{"compound": "(010)-oriented TlInF3 surface", "space_group": "C2/m, no. 12", "system": "4.4 Å film", "method": "hybrid DFT (HSE06)", "remark": "doubtful: it includes the strain energy of another functional's geometry", "surface energy [J/m2]": 0.19}
{"compound": "(100)-oriented AuSn5P4 surface", "space_group": "I4/mmm, no. 139", "system": "3.9 Å film", "method": "DFT (PBEsol)", "surface energy [J/m2]": 0.53}
{"compound": "(0001)-oriented Co2AlGe2 surface", "space_group": "P-3m1, no. 164", "system": "14.1 Å film", "method": "DFT-LDA", "remark": "doubtful: it includes the strain energy of another functional's geometry", "surface energy [J/m2]": 1.34}
{"compound": "(100)-oriented Zr5FePt2 surface", "space_group": "Pbam, no. 55", "system": "7.2 Å film", "method": "DFT (PBEsol)", "surface energy [J/m2]": 1.59}
{"compound": "(001)-oriented MgSc3In surface", "space_group": "Cmcm, no. 63", "system": "9.3 Å film", "method": "DFT (r2SCAN)", "surface energy [J/m2]": 1.18}
{"compound": "(010)-oriented BaIrO5 surface", "space_group": "P-1, no. 2", "system": "11.6 Å film", "method": "r2SCAN+D3(BJ)", "surface energy [J/m2]": 0.57}
{"compound": "(110)-oriented WPt3Cu2 surface", "space_group": "P4/mmm, no. 123", "system": "3.9 Å film", "method": "DFT (PBEsol)", "surface energy [J/m2]": 2.42}
{"compound": "NbW2Si6", "space_group": "I4/mmm", "system": "(110) surface, 9.1 Å film", "method": "TM", "remark": "doubtful: it includes the strain energy of another functional's geometry", "surface energy [J/m2]": 2.70}
{"compound": "(100)-oriented LaBS3 surface", "space_group": "P21/m, no. 11", "system": "10.0 Å film", "method": "hybrid DFT (HSE06)", "surface energy [J/m2]": 0.18}
{"compound": "(311)-oriented Cu3Au-type VIr3 surface", "system": "4.6 Å film", "method": "DFT-LDA", "remark": "doubtful: it includes the strain energy of another functional's geometry", "surface energy [J/m2]": 3.84}
{"compound": "SrMg3La2", "space_group": "P4/mmm", "system": "(110) surface, 8.4 Å film", "method": "DFT (PBEsol)", "surface energy [J/m2]": 0.75}
{"compound": "TlI3", "space_group": "Pnma", "system": "(001) surface, 9.6 Å film", "method": "DFT (PBEsol)", "surface energy [J/m2]": 0.09}
{"compound": "(10-10)-oriented InAl2P2As surface", "space_group": "P63mc, no. 186", "system": "6.9 Å film", "method": "PET-OMat-S (machine-learned potential)", "surface energy [J/m2]": 0.54}
{"compound": "(010)-oriented CdZnSSe surface", "space_group": "Pm, no. 6", "system": "18.1 Å film", "method": "MACE-MPA-0 (machine-learned potential)", "surface energy [J/m2]": 0.23}
{"compound": "(100)-oriented LaRu2Si2N surface", "space_group": "I4/mmm, no. 139", "system": "8.1 Å film", "method": "SevenNet-l3i5 (machine-learned potential)", "surface energy [J/m2]": 1.56}
{"compound": "(100)-oriented La5CoAu2 surface", "space_group": "Pbam, no. 55", "system": "13.5 Å film", "method": "DFT (r2SCAN)", "surface energy [J/m2]": 0.69}